ThSeS [P21/m] by r2SCAN+rVV10 => mass density 8.03 g cm⁻³, formation energy with respect to competing phases 14 meV/atom, energy of cohesion 6.28 eV/atom
Fe2RbCl2F5 [P21/m] by r2SCAN+rVV10 => mass density 3.15 g cm⁻³, formation energy with respect to competing phases 75 meV/atom, energy of cohesion 4.09 eV/atom